DFT results

Zr3TiSeTe7 (space group P3m1)
functional: DFT-LDA
mean density of states in a window of roughly ±0.4 eV centred on E_F: 0.438 states/eV per atom

tetragonal GaAu2Y3 (space group P4/mmm, No. 123)
functional: mBEEF
mean density of states in a window of roughly ±0.4 eV centred on E_F: 0.533 states/eV per atom

cubic GaPdBa (space group P213, No. 198)
functional: SevenNet-0 (machine-learned potential)
formation energy per atom: -0.70 eV per atom

hexagonal Sn6GeO8 (space group P63mc, No. 186), neutral O-site vacancy (VO) (site 1 of 4), 30-atom supercell, elemental reference states
functional: MACE-MPA-0 (machine-learned potential)
formation energy: 3.96 eV

TiV2Si6 (space group C222), Cr substituting for V, 1 in 8
functional: hybrid DFT (HSE06)
ΔE_sub: 1.75 eV

6R-TaSe2 (space group R3m), Ge substituting for Se (site 1 of 4), 1 in 16
functional: DFT (r2SCAN)
remark: doubtful: it includes the strain energy of another functional's geometry
ΔE_sub: 2.39 eV

TeSe2, Ta-on-Te substitution (TaTe) in a sheet, 1-in-16 replacement
functional: DFT (PBEsol)
remark: doubtful
WF: 4.74 eV

hexagonal AuTa4C2As (space group P-6m2, No. 187), (11-20) surface, t_film = 6.5 Å
functional: hybrid DFT (HSE06)
mean density of states in a window of roughly ±0.2 eV centred on E_F: 0.406 states/eV per atom

orthorhombic RhLa2Ge (space group Amm2, No. 38), neutral Rh interstitial (Rh_i), 24-atom supercell, elemental reference states
functional: DFT (PBEsol)
formation energy: 0.35 eV

orthorhombic InHf3N (space group Cmcm, No. 63), Si-on-In substitution (SiIn), 1-in-6 replacement
functional: DFT (PBEsol)
ΔE_sub: -1.05 eV

TiTaSn4 (space group I4/mcm), Mo substituting for Ti, 1 in 4
functional: DFT (PBEsol)
ΔE_sub: 1.14 eV

trigonal Ga2Cu2ScY (space group P-3m1, No. 164), Zr-on-Sc substitution (ZrSc), 1-in-6 replacement
functional: HISS
mean density of states in a window of roughly ±0.4 eV centred on E_F: 0.354 states/eV per atom

Ru4NiSi5 (space group C2/m)
functional: DFT (PBEsol)
volume: 12.1 Å3/atom

CoCuK2H6, film with its surfaces parallel to the (11-20) planes, roughly 11 angstroms thick, using the ordered phase's crystallographic axes, outermost hydrogen atoms replaced by bromine
functional: DFT (PBEsol)
CBM depth below vacuum: 4.97 eV

orthorhombic ZnCu5Pt2 (space group Pbam, No. 55), Mn-on-Cu substitution (MnCu) (site 3 of 3), 1-in-20 replacement
functional: DFT (PBEsol)
lattice parameter a: 5.235 Å
b: 10.47 Å
c-axis length: 3.669 Å
mean dopant-site bond length (CN = 12): 2.621 Å
change in cell volume per atom: 0.545 %

Sn5Ge6C (space group Cm), neutral Sn-on-Ge antisite (site 5 of 6), 36-atom cell
functional: hybrid DFT (HSE06)
mean density of states in a window of roughly ±0.4 eV centred on E_F: 0.077 states/eV per atom

monoclinic BiInS (space group C2/m, No. 12), free-standing 2D crystal, layer number N = 1
functional: HSE06+D3
ionization potential (IP): 5.11 eV

cubic Ir3Fe (space group Pm-3m, No. 221), Mn-on-Fe substitution (MnFe), 1-in-8 replacement
functional: DFT (r2SCAN)
lattice parameter a: 3.812 Å
mean dopant-site bond length (CN = 12): 2.701 Å
change in cell volume per atom: 0.053 %

orthorhombic MoTa2Ti (space group Immm, No. 71), (010) surface, t_film = 4.6 Å
functional: DFT (PBEsol)
mean density of states in a window of roughly ±0.2 eV centred on E_F: 1.407 states/eV per atom

LiSbO2 (space group P21/m)
functional: DFT (PBEsol)
Hill-averaged shear modulus G_H: 14.15 GPa
E_Hill: 34.85 GPa
Poisson's ratio from the Hill-averaged bulk and shear moduli: 0.232
isotropic aggregate V_P: 2.954 km s⁻¹
speed of sound (shear waves, polycrystal): 1.745 km s⁻¹
elastic Debye temperature θ_D: 236.8 K

cubic antiperovskite Ca3GeO (space group Pm-3m), As substituting for Ge, 1 in 8
functional: PBEsol+D3(BJ)
remark: doubtful: it includes the strain energy of another functional's geometry
ΔE_sub: -0.71 eV

SrHgO2 (space group R-3m), In substituting for Hg, 1 in 7
functional: DFT (r2SCAN)
total spin moment per cell: 1 Bohr magnetons
maximum atom-resolved spin moment: 0.202 Bohr magnetons

tetragonal Pb2SSe (space group I41/amd, No. 141), (110) surface, t_film = 8.5 Å
functional: optB88-vdW
CBM depth below vacuum: 3.50 eV

RbBrCl2 (space group P63/mmc)
functional: hybrid DFT (HSE06)
computed widest band gap in the vicinity of the Fermi level: 3.755 eV
computed energy separation between the highest filled and lowest empty states: 3.755 eV